Calculations on free holes in Cu₂AgPSe₄ (I-42m) with r2SCAN+SOC (remark: The undoped crystal's own electrons and holes change the coefficient by 10 μV/K or more up to 10¹⁸ per cm³ at 600 K and up to 10¹⁹ at 900 K, and the second set's often at heavier doping and lower temperature too. Those values, of which some even have their sign reversed, hang on the gap, and on giving electrons and holes the same relaxation time. r2SCAN usually makes a gap too narrow. HSE06 gives these bands a gap of 1.22 eV) yield a maximum power factor per unit relaxation time (PF/τ) at 300 K of 23 ×10¹⁰ W/(m K² s), a maximum power factor per unit relaxation time (PF/τ) at 600 K of 56 ×10¹⁰ W/(m K² s) and a maximum power factor per unit relaxation time (PF/τ) at 900 K of 74 ×10¹⁰ W/(m K² s).

Calculations on BaZnBe2(BO3)2F2 (P-3) with r2SCAN yield a nearest-neighbour B–O distance of 1.38 Å, a nearest-neighbour Be–F distance of 1.62 Å, a nearest-neighbour Be–O distance of 1.62 Å, a nearest-neighbour Zn–O distance of 2.13 Å and a nearest-neighbour Ba–F distance of 2.70 Å.

With r2SCAN, we obtain for chalcopyrite BeGeAs₂ a 11 component of the elastic stiffness tensor in Voigt notation of 134 GPa, a 12 component of the elastic stiffness tensor in Voigt notation of 49.3 GPa, a 13 component of the elastic stiffness tensor in Voigt notation of 47.3 GPa, a 33 component of the elastic stiffness tensor in Voigt notation of 137 GPa, a 44 component of the elastic stiffness tensor in Voigt notation of 70.7 GPa and a 66 component of the elastic stiffness tensor in Voigt notation of 71.6 GPa.

With r2SCAN, we obtain for NbRhBa₂O₆ (P6₃/mmc) a vibrational free energy at 50 K of 59 meV per atom, a vibrational free energy at 100 K of 57 meV per atom, a vibrational free energy at 200 K of 46 meV per atom, a vibrational free energy at 298 K of 26 meV per atom, a vibrational free energy at 600 K of -70 meV per atom and a vibrational free energy at 1000 K of -255 meV per atom.

Calculations on conduction-band electrons in RhNbGe (F-43m) with r2SCAN+SOC (remark: The undoped crystal's own electrons and holes change the coefficient by 10 μV/K or more up to 10¹⁸ per cm³ at 900 K, and the second set's often at heavier doping and lower temperature too. Those values hang on the gap, and on giving electrons and holes the same relaxation time. HSE06 gives these bands a gap of 1.33 eV) yield a thermopower at 900 K for a doping level of 1e+18 cm⁻³ of -412 uV/K, a thermopower at 900 K for a doping level of 1e+19 cm⁻³ of -383 uV/K, a thermopower at 900 K for a doping level of 1e+20 cm⁻³ of -201 uV/K and a thermopower at 900 K for a doping level of 1e+21 cm⁻³ of -79 uV/K.

With r2SCAN+rVV10, we obtain for Ba3VS5 (Pnma) (at 300 K) a κ_lat (a axis) of 0.86 W/(m·K), a κL along b of 0.93 W/(m·K) and a κ_lat (c axis) of 0.98 W/(m·K).

Calculations on holes in LiAlSe2 (Pna21) with HSE06+SOC yield a maximum power factor per unit relaxation time (PF/τ) at 300 K of 6.7 ×10¹⁰ W/(m K² s), a maximum power factor per unit relaxation time (PF/τ) at 600 K of 15 ×10¹⁰ W/(m K² s) and a maximum power factor per unit relaxation time (PF/τ) at 900 K of 19 ×10¹⁰ W/(m K² s).

With r2SCAN, we obtain for HoCuS2 (Pnma) a root-mean-square displacement of Ho along one axis at 298 K of 0.089 Å, a root-mean-square displacement of Cu along one axis at 298 K of 0.130 Å and a root-mean-square displacement of S along one axis at 298 K of 0.091 Å.

Calculations on conduction-band electrons in C₆H₈AgIN₂ (P-1) with r2SCAN+SOC yield a maximum power factor per unit relaxation time (PF/τ) at 300 K of 6.5 ×10¹⁰ W/(m K² s), a maximum power factor per unit relaxation time (PF/τ) at 600 K of 10 ×10¹⁰ W/(m K² s) and a maximum power factor per unit relaxation time (PF/τ) at 900 K of 11 ×10¹⁰ W/(m K² s).

With r2SCAN, we obtain for Sn₂PO₄Cl (Ama2) a refractive index for light polarized along the a axis of 1.989, a refractive index nb (E ∥ b) of 2.090 and a n (E ∥ c) of 1.992.

Calculations on SrWN3 (P1) with r2SCAN+SOC (remark: The undoped crystal's own electrons and holes change the coefficient by 10 μV/K or more up to 10¹⁸ per cm³ at 900 K, and the second set's often at heavier doping and lower temperature too. Those values hang on the gap, and on giving electrons and holes the same relaxation time. r2SCAN usually makes a gap too narrow. HSE06 gives these bands a gap of 1.92 eV) yield an intrinsic thermopower along the most conductive direction at 600 K of -567 uV/K, an intrinsic thermopower along the most conductive direction at 900 K of -503 uV/K, an intrinsic Seebeck coefficient along the second most conductive axis at 600 K of 16 uV/K, an intrinsic Seebeck coefficient along the second most conductive axis at 900 K of -20 uV/K, an intrinsic Seebeck coefficient along the least conductive principal axis at 600 K of 556 uV/K and an intrinsic Seebeck coefficient along the least conductive principal axis at 900 K of 571 uV/K.

Calculations on conduction-band electrons in HoLiO₂ (P2₁/c) with HSE06 yield a thermopower at 600 K for a doping level of 1e+18 cm⁻³ of -484 uV/K, a thermopower at 600 K for a doping level of 1e+19 cm⁻³ of -289 uV/K and a thermopower at 600 K for a doping level of 1e+20 cm⁻³ of -118 uV/K.

Calculations on InKP₂S₇ (C2) with r2SCAN yield a hull distance of 0.0 meV per atom, a cohesion energy of 3.43 eV/atom and a crystallographic density Dx of 2.59 g/cm³. Experiment gives InKP2S7 (phase not stated) a density of 2.686 g/cm³ (single crystal, calculated from X-ray cell).

Calculations on free holes in monoclinic Ga₂S₃ (Cc) with HSE06+SOC yield a maximum power factor per unit relaxation time (PF/τ) at 300 K of 13 ×10¹⁰ W/(m K² s), a maximum power factor per unit relaxation time (PF/τ) at 600 K of 22 ×10¹⁰ W/(m K² s) and a maximum power factor per unit relaxation time (PF/τ) at 900 K of 27 ×10¹⁰ W/(m K² s).

Calculations on HfCuKS₃ (Cmcm) with r2SCAN+SOC (remark: The undoped crystal's own electrons and holes change the coefficient by 10 μV/K or more up to 10¹⁸ per cm³ at 900 K, and the second set's often at heavier doping and lower temperature too. Those values hang on the gap, and on giving electrons and holes the same relaxation time. r2SCAN usually makes a gap too narrow. HSE06 gives these bands a gap of 1.64 eV) yield an intrinsic σ/τ along the a axis at 600 K of 0.0022 ×10¹⁸ per Ω m s, an intrinsic σ/τ along the a axis at 900 K of 0.089 ×10¹⁸ per Ω m s, a b-axis electrical conductivity per relaxation time σ/τ of the undoped material at 600 K of 1.9e-05 ×10¹⁸ per Ω m s, a b-axis electrical conductivity per relaxation time σ/τ of the undoped material at 900 K of 0.00050 ×10¹⁸ per Ω m s, a conductivity-to-relaxation-time ratio (undoped, c direction, 600 K) of 0.00041 ×10¹⁸ per Ω m s and a conductivity-to-relaxation-time ratio (undoped, c direction, 900 K) of 0.016 ×10¹⁸ per Ω m s.

Calculations on BaHf(BO3)2 (R-3c) with r2SCAN yield a mean linear CTE at 300 K of 4.7 ×10⁻⁶ K⁻¹, an average linear thermal expansion coefficient between 300 and 1000 K of 5.7 ×10⁻⁶ K⁻¹, a mean linear CTE at 300 K (full QHA) of 4.8 ×10⁻⁶ K⁻¹, an average Gruneisen parameter at 300 K of 0.58, a (∂P/∂T)_V at 300 K of 1.2 MPa/K and a relative volume increase due to zero-point motion of 0.60 % of volume.